gaseous HfF2Cl, name: chlorodifluorohafnium | binary-encounter-Bethe (BEB) theory on Hartree-Fock orbitals with an ωB97M-V threshold (remark: not checked against measurements; Hartree-Fock's electronic state may differ from DFT's) | total cross section for ionization by electron impact at 70 eV: 8.36 Å² | total cross section for ionization by electron impact at 100 eV: 8.43 Å² | total cross section for ionization by electron impact at 200 eV: 7.11 Å² | total cross section for ionization by electron impact at 500 eV: 4.42 Å² | total cross section for ionization by electron impact at 1000 eV: 2.75 Å²
gaseous PH2(OiPr), name: isopropoxyphosphine | binary-encounter-Bethe (BEB) theory on Hartree-Fock orbitals with an ωB97M-V threshold (remark: not checked against measurements) | total cross section for ionization by electron impact at 70 eV: 13.0 Å² | total cross section for ionization by electron impact at 100 eV: 12.7 Å² | total cross section for ionization by electron impact at 200 eV: 10.2 Å² | total cross section for ionization by electron impact at 500 eV: 5.97 Å² | total cross section for ionization by electron impact at 1000 eV: 3.62 Å²
gaseous Si(NMe2)(OH), name: (dimethylamido)(hydroxo)silicon | binary-encounter-Bethe (BEB) theory on Hartree-Fock orbitals with an ωB97M-V threshold (remark: not checked against measurements) | total cross section for ionization by electron impact at 70 eV: 12.4 Å² | total cross section for ionization by electron impact at 100 eV: 12.1 Å² | total cross section for ionization by electron impact at 200 eV: 9.66 Å² | total cross section for ionization by electron impact at 500 eV: 5.69 Å² | total cross section for ionization by electron impact at 1000 eV: 3.45 Å²
gaseous SiCl2(AsH3), name: (arsine)dichlorosilicon | binary-encounter-Bethe (BEB) theory on Hartree-Fock orbitals with an ωB97M-V threshold (remark: not checked against measurements) | total cross section for ionization by electron impact at 70 eV: 14.6 Å² | total cross section for ionization by electron impact at 100 eV: 13.7 Å² | total cross section for ionization by electron impact at 200 eV: 10.2 Å² | total cross section for ionization by electron impact at 500 eV: 5.73 Å² | total cross section for ionization by electron impact at 1000 eV: 3.40 Å²
gaseous SbH3, name: antimony trihydride | binary-encounter-Bethe (BEB) theory on Hartree-Fock orbitals with an ωB97M-V threshold (remark: not checked against measurements) | total cross section for ionization by electron impact at 70 eV: 5.92 Å² | total cross section for ionization by electron impact at 100 eV: 5.37 Å² | total cross section for ionization by electron impact at 200 eV: 3.84 Å² | total cross section for ionization by electron impact at 500 eV: 2.08 Å² | total cross section for ionization by electron impact at 1000 eV: 1.22 Å²
gaseous SbFBr, name: bromofluoroantimony | binary-encounter-Bethe (BEB) theory on Hartree-Fock orbitals with an ωB97M-V threshold (remark: not checked against measurements) | total cross section for ionization by electron impact at 70 eV: 8.77 Å² | total cross section for ionization by electron impact at 100 eV: 8.35 Å² | total cross section for ionization by electron impact at 200 eV: 6.47 Å² | total cross section for ionization by electron impact at 500 eV: 3.75 Å² | total cross section for ionization by electron impact at 1000 eV: 2.26 Å²
gaseous AsI3, name: arsenic triiodide | binary-encounter-Bethe (BEB) theory on Hartree-Fock orbitals with an ωB97M-V threshold (remark: not checked against measurements) | total cross section for ionization by electron impact at 70 eV: 18.8 Å² | total cross section for ionization by electron impact at 100 eV: 17.1 Å² | total cross section for ionization by electron impact at 200 eV: 12.3 Å² | total cross section for ionization by electron impact at 500 eV: 6.67 Å² | total cross section for ionization by electron impact at 1000 eV: 3.92 Å²
gaseous In(OSiH3), name: (siloxo)indium | binary-encounter-Bethe (BEB) theory on Hartree-Fock orbitals with an ωB97M-V threshold (remark: not checked against measurements) | total cross section for ionization by electron impact at 70 eV: 9.43 Å² | total cross section for ionization by electron impact at 100 eV: 9.21 Å² | total cross section for ionization by electron impact at 200 eV: 7.47 Å² | total cross section for ionization by electron impact at 500 eV: 4.54 Å² | total cross section for ionization by electron impact at 1000 eV: 2.80 Å²
gaseous As(OH), name: hydroxoarsenic | binary-encounter-Bethe (BEB) theory on Hartree-Fock orbitals with an ωB97M-V threshold (remark: not checked against measurements) | total cross section for ionization by electron impact at 70 eV: 5.56 Å² | total cross section for ionization by electron impact at 100 eV: 5.33 Å² | total cross section for ionization by electron impact at 200 eV: 4.17 Å² | total cross section for ionization by electron impact at 500 eV: 2.43 Å² | total cross section for ionization by electron impact at 1000 eV: 1.47 Å²
gaseous SiCl2(C2H4), name: dichloro(ethylene)silicon | binary-encounter-Bethe (BEB) theory on Hartree-Fock orbitals with an ωB97M-V threshold (remark: not checked against measurements) | total cross section for ionization by electron impact at 70 eV: 13.9 Å² | total cross section for ionization by electron impact at 100 eV: 13.3 Å² | total cross section for ionization by electron impact at 200 eV: 10.3 Å² | total cross section for ionization by electron impact at 500 eV: 5.94 Å² | total cross section for ionization by electron impact at 1000 eV: 3.56 Å²
gaseous Si(NH2)2, name: diamidosilicon | binary-encounter-Bethe (BEB) theory on Hartree-Fock orbitals with an ωB97M-V threshold (remark: not checked against measurements) | total cross section for ionization by electron impact at 70 eV: 8.48 Å² | total cross section for ionization by electron impact at 100 eV: 8.13 Å² | total cross section for ionization by electron impact at 200 eV: 6.33 Å² | total cross section for ionization by electron impact at 500 eV: 3.67 Å² | total cross section for ionization by electron impact at 1000 eV: 2.21 Å²
gaseous CuCp(PF3), name: (cyclopentadienyl)(trifluorophosphine)copper | binary-encounter-Bethe (BEB) theory on Hartree-Fock orbitals with an ωB97M-V threshold (remark: not checked against measurements; Hartree-Fock's electronic state may differ from DFT's) | total cross section for ionization by electron impact at 70 eV: 16.8 Å² | total cross section for ionization by electron impact at 100 eV: 17.3 Å² | total cross section for ionization by electron impact at 200 eV: 15.2 Å² | total cross section for ionization by electron impact at 500 eV: 9.90 Å² | total cross section for ionization by electron impact at 1000 eV: 6.29 Å²
gaseous AsI, name: arsenic monoiodide | binary-encounter-Bethe (BEB) theory on Hartree-Fock orbitals with an ωB97M-V threshold (remark: not checked against measurements) | total cross section for ionization by electron impact at 70 eV: 9.38 Å² | total cross section for ionization by electron impact at 100 eV: 8.46 Å² | total cross section for ionization by electron impact at 200 eV: 6.03 Å² | total cross section for ionization by electron impact at 500 eV: 3.26 Å² | total cross section for ionization by electron impact at 1000 eV: 1.91 Å²
gaseous CoI3, name: cobalt triiodide | binary-encounter-Bethe (BEB) theory on Hartree-Fock orbitals with an ωB97M-V threshold (remark: not checked against measurements; Hartree-Fock's electronic state may differ from DFT's) | total cross section for ionization by electron impact at 70 eV: 17.1 Å² | total cross section for ionization by electron impact at 100 eV: 15.8 Å² | total cross section for ionization by electron impact at 200 eV: 11.8 Å² | total cross section for ionization by electron impact at 500 eV: 6.72 Å² | total cross section for ionization by electron impact at 1000 eV: 4.05 Å²
gaseous GeFI2, name: fluorodiiodogermyl radical | binary-encounter-Bethe (BEB) theory on Hartree-Fock orbitals with an ωB97M-V threshold (remark: not checked against measurements) | total cross section for ionization by electron impact at 70 eV: 13.5 Å² | total cross section for ionization by electron impact at 100 eV: 12.6 Å² | total cross section for ionization by electron impact at 200 eV: 9.44 Å² | total cross section for ionization by electron impact at 500 eV: 5.34 Å² | total cross section for ionization by electron impact at 1000 eV: 3.19 Å²
gaseous Al(OMe), name: methoxoaluminium | binary-encounter-Bethe (BEB) theory on Hartree-Fock orbitals with an ωB97M-V threshold (remark: not checked against measurements) | total cross section for ionization by electron impact at 70 eV: 7.54 Å² | total cross section for ionization by electron impact at 100 eV: 7.20 Å² | total cross section for ionization by electron impact at 200 eV: 5.61 Å² | total cross section for ionization by electron impact at 500 eV: 3.26 Å² | total cross section for ionization by electron impact at 1000 eV: 1.97 Å²